1. Sr2MgPd4In3 (space group P-4m2, No. 115): r²SCAN PDOS(E_F) of strontium 4d orbitals per eV per atom of Sr 0.45, PDOS(E_F) of palladium 4d orbitals per eV per atom of Pd 0.20, PDOS(E_F) of indium 5s orbitals per eV per atom of In 0.078, PDOS(E_F) of indium 5p orbitals per eV per atom of In 0.68
2. SrNiZn3 (space group Pm-3m, No. 221): r²SCAN PDOS(E_F) of strontium 4d orbitals per eV per atom of Sr 0.60, PDOS(E_F) of nickel 3d orbitals per eV per atom of Ni 0.37, PDOS(E_F) of zinc 3d orbitals per eV per atom of Zn 0.004
3. La6PtAu2N (space group P2_1/c, No. 14): r²SCAN PDOS(E_F) of lanthanum 5d orbitals per eV per atom of La 0.92, PDOS(E_F) of lanthanum 4f orbitals per eV per atom of La 0.087, PDOS(E_F) of platinum 5d orbitals per eV per atom of Pt 0.12, PDOS(E_F) of gold 5d orbitals per eV per atom of Au 0.057, PDOS(E_F) of nitrogen 2p orbitals per eV per atom of N 0.082
4. NbWMo2 (space group P4/mmm, No. 123): r²SCAN PDOS(E_F) of niobium 4d orbitals per eV per atom of Nb 0.30, PDOS(E_F) of tungsten 5d orbitals per eV per atom of W 0.25, PDOS(E_F) of molybdenum 4d orbitals per eV per atom of Mo 0.47
5. Ag3BiCd2O6 (space group C2/m, No. 12): r²SCAN PDOS(E_F) of silver 4d orbitals per eV per atom of Ag 0.079, PDOS(E_F) of bismuth 6s orbitals per eV per atom of Bi 0.001, PDOS(E_F) of bismuth 6p orbitals per eV per atom of Bi 0.00, PDOS(E_F) of cadmium 4d orbitals per eV per atom of Cd 0.005, PDOS(E_F) of oxygen 2p orbitals per eV per atom of O 0.035
6. Y2RhGa3 (space group P6_3/mmc, No. 194): r²SCAN PDOS(E_F) of yttrium 4d orbitals per eV per atom of Y 0.63, PDOS(E_F) of rhodium 4d orbitals per eV per atom of Rh 0.70, PDOS(E_F) of gallium 4s orbitals per eV per atom of Ga 0.046, PDOS(E_F) of gallium 4p orbitals per eV per atom of Ga 0.18
7. DyNiC2 (space group Amm2): r²SCAN PDOS(E_F) of dysprosium 5d orbitals per eV per atom of Dy 0.42, PDOS(E_F) of nickel 3d orbitals per eV per atom of Ni 0.29, PDOS(E_F) of carbon 2p orbitals per eV per atom of C 0.14
8. Cu2RuCl6 (space group R-3, No. 148): r²SCAN+rVV10 PDOS(E_F) of copper 3d orbitals per eV per atom of Cu 0.53, PDOS(E_F) of ruthenium 4d orbitals per eV per atom of Ru 2.25, PDOS(E_F) of chlorine 3p orbitals per eV per atom of Cl 0.21
9. LaAuInGa2 (space group Imm2, No. 44): r²SCAN PDOS(E_F) of lanthanum 5d orbitals per eV per atom of La 0.44, PDOS(E_F) of lanthanum 4f orbitals per eV per atom of La 0.075, PDOS(E_F) of gold 5d orbitals per eV per atom of Au 0.051, PDOS(E_F) of indium 5s orbitals per eV per atom of In 0.030, PDOS(E_F) of indium 5p orbitals per eV per atom of In 0.19, PDOS(E_F) of gallium 4s orbitals per eV per atom of Ga 0.030
10. La5RuSn2 (space group Pbam, No. 55): r²SCAN PDOS(E_F) of lanthanum 5d orbitals per eV per atom of La 1.00, PDOS(E_F) of lanthanum 4f orbitals per eV per atom of La 0.078, PDOS(E_F) of ruthenium 4d orbitals per eV per atom of Ru 0.25, PDOS(E_F) of tin 5s orbitals per eV per atom of Sn 0.006, PDOS(E_F) of tin 5p orbitals per eV per atom of Sn 0.20
11. BaMg2In (space group P4/nmm, No. 129): r²SCAN PDOS(E_F) of barium 5d orbitals per eV per atom of Ba 0.71, PDOS(E_F) of indium 5s orbitals per eV per atom of In 0.019, PDOS(E_F) of indium 5p orbitals per eV per atom of In 1.06
12. HfZr2TiN (space group P4/mmm, No. 123): r²SCAN PDOS(E_F) of hafnium 5d orbitals per eV per atom of Hf 1.62, PDOS(E_F) of zirconium 4d orbitals per eV per atom of Zr 0.92, PDOS(E_F) of titanium 3d orbitals per eV per atom of Ti 0.86, PDOS(E_F) of nitrogen 2p orbitals per eV per atom of N 0.045
13. Nb3S (space group I-42m): r²SCAN PDOS(E_F) of niobium 4d orbitals per eV per atom of Nb 0.59, PDOS(E_F) of sulfur 3p orbitals per eV per atom of S 0.047
14. Sc5Mg2Ni2Cu (space group P4/mbm, No. 127): r²SCAN PDOS(E_F) of scandium 3d orbitals per eV per atom of Sc 0.80, PDOS(E_F) of nickel 3d orbitals per eV per atom of Ni 0.14, PDOS(E_F) of copper 3d orbitals per eV per atom of Cu 0.062
15. Sr3Cu2Zn9 (space group Immm, No. 71): r²SCAN PDOS(E_F) of strontium 4d orbitals per eV per atom of Sr 0.82, PDOS(E_F) of copper 3d orbitals per eV per atom of Cu 0.082, PDOS(E_F) of zinc 3d orbitals per eV per atom of Zn 0.007
16. AlGe (space group Cm): r²SCAN PDOS(E_F) of aluminum 3p orbitals per eV per atom of Al 0.091, PDOS(E_F) of germanium 4s orbitals per eV per atom of Ge 0.030, PDOS(E_F) of germanium 4p orbitals per eV per atom of Ge 0.27